Calculated properties

Task: estimate the LDA result for Ge-doped polar orthorhombic ZrO2 (Pca2₁) with Ge on 9.38% of cation sites (stress-free, one quasi-random Zr29Ge3O64 cell, single domain, axis 1 the long one and 3 along the polarization as counted from fluorite) (remark: not checked against measurements).
Answer: elastic constant C44 69 GPa, elastic constant C55 56 GPa and elastic constant C66 100 GPa

Task: estimate the HSE06 result for silicon dangling bond backed by one germanium, one oxygen and one silicon atom near the interface of HfO2/SiO2 on Si0.75Ge0.25(001) strained to the silicon lattice (0.6 Å into the Si0.75Ge0.25 from interface 1, the upper (001) face of Si0.75Ge0.25 against SiO2, total charge 0, reaction: Si-H + H′2 → Si-H′ + HH′) (remark: one path at one site in one model; an end point may not be fully relaxed; more than one step, with one saddle converged; this method missed its lab check).
Answer: forward barrier 1.85 eV and reverse barrier 2.09 eV

Q: What does ωB97M-V//ωB97X-D3(BJ) give for the gas-phase dissociative electron attachment e⁻ + InCl(OtBu) → In(OtBu)⁻ + Cl (remark: not checked against measurements)?
A: The thermochemical threshold energy at 0 K is 1.93 eV.

Q: What does ωB97X-D3(BJ) give for the abstraction reaction MoOCl4 + H → MoOCl3 + HCl in the gas phase?
A: The reaction entropy at 298 K and 1 bar is 68.2 J/(mol K) and the zero-point contribution to the reaction enthalpy is 12.5 kJ/mol.

Task: estimate the spin-polarized r2SCAN+rVV10 on geometries relaxed without spin result for a shorted PbTiO3-based FeCAP (P4mm phase, (001) orientation) with Cr(001) electrodes (17 cation planes thick, ending in PbO, bcc Cr strained to fit the film, abrupt single-domain model) (remark: the same calculation in r2SCAN+rVV10 missed its lab check; carriers spilled into the film in r2SCAN+rVV10, so barriers and fields reflect a pinned band edge, not the interface; includes any change in the interface's bonding).
Answer: change in the electron barrier on polarization switching (pointing away from the electrode minus toward it) -0.13 eV

Task: estimate the rev-vdW-DF2 result for the band of the Hf-Cl stretch of Cl bonded to Hf (one mode per cell) at the reacting site after the step HfCl4 → HfCl3* + Cl* on bare α-Al2O3(0001) slab (1.4 nm² cell) (remark: the product may have lower forms).
Answer: mean length of the stretching bonds 2.327 Å

Q: What does r2SCAN give for an In atom (bonded to 5 O and 1 H; to 5 O without the defect; 1.97 Å from the defect) at interstitial H (charge -1; as H on metal; nearest metals In at 1.9 Å, In at 2.0 Å, Zn at 3.3 Å, Zn at 3.3 Å and Ga at 3.3 Å) in InGaZnO4 in the amorphous phase (remark: not checked against measurements; a learned potential made the glass; usually not the lowest form at this charge; without the cell's charged background, about 0.2 eV higher per unit of positive charge; with the core hole its sign may differ)?
A: The initial-state In 1s binding-energy shift (relative to its element's mean in the defect-free film) is -0.05 eV and the initial-state In 1s binding-energy shift (relative to the same atom without the defect) is 0.13 eV.

Q: What does unimolecular rate theory on r2SCAN-D4//PBE0-D3(BJ) give for gaseous MoO2Cl2 (10 Pa in 100 Pa of N2) (remark: the same calculation in ωB97M-V missed its lab check on main-group rates)?
A: The log10 of an upper bound on the total one-step unimolecular decomposition rate in s⁻¹ (100 °C) is -42.9, the log10 of an upper bound on the total one-step unimolecular decomposition rate in s⁻¹ (200 °C) is -30.6, the log10 of an upper bound on the total one-step unimolecular decomposition rate in s⁻¹ (300 °C) is -22.7 and the log10 of an upper bound on the total one-step unimolecular decomposition rate in s⁻¹ (400 °C) is -17.2.

Q: What does DD-PBE0 on HSE06 geometries give for Fe on Ga's site next to a vacancy of N in wurtzite GaN [P63mc] (charge +2, spin 2, about Cs symmetry, nucleus: Ga with 4 N at 1.93 to 1.96 Å, 3.21 Å from the atom with the most spin, mean of 2 alike)?
A: The quadrupole coupling eQVzz/h of ⁶⁹Ga is 7.68 MHz and the net spin on the atom (in its Voronoi cell) is 0.012 electrons.

Task: estimate the r2SCAN+rVV10 result for a surface Ru atom (bonded to H and 9 Ru, and to C of the adsorbate; 0.1 Å above the adsorbate-free surface's top heavy atom; one of 2 alike) beside reacted SiH3(NEt2) (split into C4H10NSi (on Ru) and 3 × H (on Ru)) on clean (0001) surface of ruthenium (coverage 0.99 per nm²) (remark: other products may be lower).
Answer: bond length Ru-H 1.88 Å, shortest bond length Ru-Ru 2.61 Å, longest bond length Ru-Ru 2.81 Å and bond length Ru-C (to the adsorbate) 2.16 Å

Task: estimate the RPBE//rev-vdW-DF2 result for the step in which adsorbed AlCl3 and adsorbed ScBr3 react to give adsorbed AlBrCl3 and adsorbed ScBr2 on Al/Sc-terminated Al3Sc(111) (remark: this method puts whole depositions too far uphill).
Answer: reaction energy (each species adsorbed separately) 1.17 eV

Q: What does ωB97M-V/SMD//B3LYP-D4 give for Si–O bond cleavage in SiF3-OSi(OH)3 (SiO2 cluster model) by two HF molecules in aqueous solution (3 further explicit waters, etchant at 1 mol/L, its parts already together, an alternative to the lowest path found, associative path) (remark: this method missed its lab check)?
A: The Gibbs energy barrier at 25 °C (largest rise from the reactants or any minimum reached first) is 39.1 kJ/mol.

Task: estimate the r2SCAN result for fcc Ir(100) with one adsorbed Cl atom per cell (118 Å² surface cell).
Answer: mean Ir-Cl bond length between added atoms and the substrate 2.38 Å

Q: What does LDA give for an 8-layer stack of WS2 in AbA BcB CaC AbA BcB CaC AbA BcB stacking (sites lettered from the bottom, anions in capitals) (remark: not checked against measurements)?
A: The valence band maximum relative to the vacuum above is -5.395 eV and the conduction band minimum relative to the vacuum above is -4.744 eV.

Q: What does r2SCAN+rVV10 give for F2 adsorbed on clean cubic TaN(100) (distorted) (coverage 0.65 per nm², reacted: split into 2 × F (on Ta), 1 F-F bond opened) (remark: the thin slab distorts; the surface is metastable, as it has a lower form)?
A: The net Bader charge on the adsorbate's original atoms is -1.39 e and the work function change on adsorption is 0.52 eV.

Q: What does r2SCAN-D4/SMD//B3LYP-D4 with 12 explicit outer waters give for the formation of neutral [VOCl2(OH)(H2O)2] and H⁺ from the [VOCl2(H2O)3]⁺ cation in water (remark: the same calculation in ωB97M-V/SMD missed its lab check; the method's mean absolute error on like measurements is 2.6 log units; a species may have a lower form)?
A: The pKa at 25 °C is -5.5.

Q: What does scalar-relativistic r2SCAN give for a pair of neutral K and Ba atoms in vacuum (lowest electronic state found, spin-unrestricted)?
A: The expectation value of S² (0.6 Å apart) is 0.75, the expectation value of S² (0.7 Å apart) is 0.75, the expectation value of S² (0.8 Å apart) is 0.76, the expectation value of S² (0.9 Å apart) is 0.76, the expectation value of S² (1 Å apart) is 3.76 and the expectation value of S² (1.1 Å apart) is 8.76.

Task: estimate the ωB97M-V//ωB97X-D3(BJ) result for gaseous Ni(OH)(acac)⁺ (doublet, cation of: (acetylacetonato)(hydroxo)nickel) (remark: a ground state's spin is unsure; spin-contaminated).
Answer: electronic energy of the quartet relative to the doublet 0.03 eV

Q: What does transition-state theory on optB88-vdW//r2SCAN+rVV10 give for methoxo(methyl)bis(methylcyclopentadienyl)hafnium adsorbed on a full inhibitor layer of bis(dimethylamino)dimethylsilane (bound by SiMe2(NMe2)2 + H* → SiC4H12N* + C2H7N; 1.7 per nm²), less one molecule per cell, on non-crystalline HfO2 with 6.7 surface OH groups per square nanometer (1.19 nm² cell, gas at 10 Pa) (remark: not checked against measurements; one patch of a glass that a learned potential made; with estimated vibrations)?
A: The log10 of the equilibrium fractional coverage by the intact molecule, ignoring reactions (250 °C) is -0.1.

Task: estimate the detailed balance with unit sticking on RPBE//rev-vdW-DF2 result for adsorbed Al(N(CH3)2)F2 on the mixed Al–Co-terminated (110) facet of CoAl (remark: the same calculation in rev-vdW-DF2 missed its lab check on binding energies).
Answer: log10 of the desorption rate constant in s⁻¹ (200 °C) 7.2, log10 of the desorption rate constant in s⁻¹ (300 °C) 9.1 and log10 of the desorption rate constant in s⁻¹ (400 °C) 10.4

Q: What does r2SCAN give for an O atom (bonded to 1 In and 3 Zn; 2.85 Å from the defect) at an O vacancy (charge 0; the missing O was bonded to 2 In and 2 Zn; nearest metals Zn at 1.6 Å, In at 2.0 Å, Zn at 2.1 Å, In at 2.3 Å and Zn at 3.4 Å) in In-Zn-O in the amorphous phase (In:Zn at. ratio 1:1) (remark: not checked against measurements; a learned potential made the glass; it may ionize in a larger cell; with the core hole its sign may differ)?
A: The initial-state O 1s binding-energy shift (relative to its element's mean in the defect-free film) is 0.63 eV and the initial-state O 1s binding-energy shift (relative to the same atom without the defect) is 0.24 eV.

Q: What does B3LYP-D4/C-PCM give for the second transition state in the aqueous cleavage of the Hf-O bond of Hf(OH)3-OSi(OH)3 (a cluster model of a silicate of Hf) by HF2⁻ (3 further explicit waters, etchant at 1 mol/L, a path on which the metal first binds the new group; at this point: Hf-F forms)?
A: The Hf-O distance (bond to the leaving group) is 2.015 Å, the magnitude of the imaginary frequency is 104 cm-1, the Hf-F distance (forming bond) is 3.050 Å and the angle between the forming bond and the bond to the leaving group is 75 degrees.

Q: What does r2SCAN+rVV10 give for adsorbed NF3 on the Si0.5Ge0.5(100)-2×1 surface with singly H-terminated dimers (one H per dimer atom) (coverage 0.82 per nm², intact) (remark: one random arrangement of the alloy; at best metastable, as a reacted form is lower in r2SCAN+rVV10)?
A: The net Bader charge on the adsorbate is -0.04 e and the vacuum level shift on adsorption is -0.03 eV.

Q: What does HSE06 give for B on C's site next to interstitial O in 4H-SiC [P63mc] (4H polytype, charge +2, spin 1/2, on the quasi-cubic site of C, about Cs symmetry, nucleus: B with 1 O at 1.32 Å and 2 Si at 1.96 Å, part of the defect and with the most spin) (remark: in a test radical the isotropic part was over 25% off the all-electron value)?
A: The isotropic ¹¹B hyperfine coupling a is -20.4 MHz and the axial ¹¹B hyperfine coupling b (A∥ = a + 2b) is 27.1 MHz.